First-principles data

Task: estimate the r²SCAN+U result for Y2Mn2O5 (P-3m1).
Answer: max. atomic moment 4.11 Bohr magnetons, saturation magnetisation μ_0M_s 0.00 T and energy change from FM to the most stable non-FM ordering -86 meV per magnetic atom

Task: estimate the r²SCAN+rVV10 result for Ta3Se4 (Pnnm).
Answer: max. atomic moment 0.56 Bohr magnetons, saturation magnetisation μ_0M_s 0.00 T, modulus of the electron spin polarization P(EF) 0.00 % and energy change from FM to the most stable non-FM ordering -24 meV per magnetic atom

Q: What does DFT-r2SCAN give for SrFe6Sb (C2/m)?
A: The max. atomic moment is 2.96 Bohr magnetons and the modulus of the electron spin polarization P(EF) is 54 %.

Task: estimate the r²SCAN+U result for Sr2CoPdO4 (Pm).
Answer: max. atomic moment 2.45 Bohr magnetons, saturation magnetisation μ_0M_s 0.00 T and energy change from FM to the most stable non-FM ordering -75 meV per magnetic atom

Q: What does r²SCAN+rVV10 give for NiSnSb2S6 (P21/c)?
A: The max. atomic moment is 1.39 Bohr magnetons, the saturation magnetisation μ_0M_s is 0.00 T and the energy change from FM to the most stable non-FM ordering is -19 meV per magnetic atom.

Q: What does r²SCAN+U give for CoTcO3 (R-3)?
A: The max. atomic moment is 2.52 Bohr magnetons, the saturation magnetisation μ_0M_s is 0.00 T and the energy change from FM to the most stable non-FM ordering is -135 meV per magnetic atom.

Task: estimate the DFT-r2SCAN result for Mn2Hf3MoN3 (P4/nmm) (remark: the magnetic order is undecided).
Answer: max. atomic moment 3.63 Bohr magnetons, saturation magnetisation μ_0M_s 0.09 T and modulus of the electron spin polarization P(EF) 19 %

Q: What does r²SCAN+U give for YCrSbO6 (P-31c)?
A: The max. atomic moment is 1.74 Bohr magnetons, the saturation magnetisation μ_0M_s is 0.21 T and the energy change from FM to the most stable non-FM ordering is 1 meV per magnetic atom.

Q: What does DFT-r2SCAN give for V2GaSn (Cmmm)?
A: The max. atomic moment is 2.08 Bohr magnetons, the saturation magnetisation μ_0M_s is 0.00 T and the modulus of the electron spin polarization P(EF) is 0.00 %.

Task: estimate the DFT-r2SCAN result for BaFeSn (P4/nmm).
Answer: max. atomic moment 3.11 Bohr magnetons, saturation magnetisation μ_0M_s 0.00 T, modulus of the electron spin polarization P(EF) 0.00 % and energy change from FM to the most stable non-FM ordering -172 meV per magnetic atom

Task: estimate the DFT-r2SCAN result for Y4MnN5 (P-1).
Answer: max. atomic moment 2.99 Bohr magnetons, saturation magnetisation μ_0M_s 0.00 T and energy change from FM to the most stable non-FM ordering -240 meV per magnetic atom

Q: What does r²SCAN+rVV10 give for ZnAl2TaS6 (P2/m) (remark: the magnetic order is undecided)?
A: The max. atomic moment is 0.18 Bohr magnetons, the saturation magnetisation μ_0M_s is 0.01 T, the modulus of the electron spin polarization P(EF) is 26 % and the energy change from FM to the most stable non-FM ordering is 0.0 meV per magnetic atom.

Task: estimate the r²SCAN+rVV10 result for Cu2MnHfS4 (C2/m).
Answer: max. atomic moment 4.30 Bohr magnetons, saturation magnetisation μ_0M_s 0.00 T and energy change from FM to the most stable non-FM ordering -18 meV per magnetic atom

Task: estimate the DFT-r2SCAN result for VNiSi2 (Pbam) (remark: the magnetic order is undecided).
Answer: max. atomic moment 0.70 Bohr magnetons, saturation magnetisation μ_0M_s 0.00 T, modulus of the electron spin polarization P(EF) 0.00 % and energy change from FM to the most stable non-FM ordering -2 meV per magnetic atom

Task: estimate the DFT-r2SCAN result for ReCoCu2AuGe (P21/m) (remark: the magnetic order is undecided).
Answer: max. atomic moment 1.88 Bohr magnetons, saturation magnetisation μ_0M_s 0.26 T, modulus of the electron spin polarization P(EF) 12 % and energy change from FM to the most stable non-FM ordering 0.0 meV per magnetic atom

Q: What does DFT-r2SCAN give for Na2CuNiF6 (P21/c)?
A: The max. atomic moment is 1.68 Bohr magnetons, the saturation magnetisation μ_0M_s is 0.00 T and the energy change from FM to the most stable non-FM ordering is -36 meV per magnetic atom.

Task: estimate the DFT-HSE06 result for Li9Fe6V(PO4)8 (Pm) (remark: the magnetic order is undecided).
Answer: max. atomic moment 3.46 Bohr magnetons, saturation magnetisation μ_0M_s 0.04 T and energy change from FM to the most stable non-FM ordering -11 meV per magnetic atom

Q: What does DFT-r2SCAN give for CrNi2Ga2 (P2/m)?
A: The max. atomic moment is 2.66 Bohr magnetons, the saturation magnetisation μ_0M_s is 0.01 T and the modulus of the electron spin polarization P(EF) is 0.00 %.

Q: What does DFT-r2SCAN give for YRuO4 (P2/c)?
A: The max. atomic moment is 1.34 Bohr magnetons, the saturation magnetisation μ_0M_s is 0.00 T and the energy change from FM to the most stable non-FM ordering is -159 meV per magnetic atom.

Task: estimate the DFT-r2SCAN result for BiRuTcO6 (P312).
Answer: max. atomic moment 1.48 Bohr magnetons, saturation magnetisation μ_0M_s 0.00 T and energy change from FM to the most stable non-FM ordering -183 meV per magnetic atom

Q: What does DFT-r2SCAN give for Ho3Fe11B4 (P6/mmm) (remark: 4f moments left out; the magnetic order is undecided)?
A: The max. atomic moment is 2.82 Bohr magnetons, the saturation magnetisation μ_0M_s is 0.64 T, the modulus of the electron spin polarization P(EF) is 44 % and the energy change from FM to the most stable non-FM ordering is -18 meV per magnetic atom.

Task: estimate the DFT-r2SCAN result for Mg3IrO6 (P21/c).
Answer: max. atomic moment 1.10 Bohr magnetons, saturation magnetisation μ_0M_s 0.00 T and energy change from FM to the most stable non-FM ordering -73.7 meV per magnetic atom

Q: What does r²SCAN+rVV10 give for MoO2F (P4/mmm)?
A: The max. atomic moment is 0.38 Bohr magnetons, the saturation magnetisation μ_0M_s is 0.00 T, the modulus of the electron spin polarization P(EF) is 0.00 % and the energy change from FM to the most stable non-FM ordering is -21 meV per magnetic atom.

Task: estimate the DFT-r2SCAN result for Ti3Mn2FeN (F-43m) (remark: the magnetic order is undecided).
Answer: max. atomic moment 2.66 Bohr magnetons, saturation magnetisation μ_0M_s 0.00 T, modulus of the electron spin polarization P(EF) 0.00 % and energy change from FM to the most stable non-FM ordering -11 meV per magnetic atom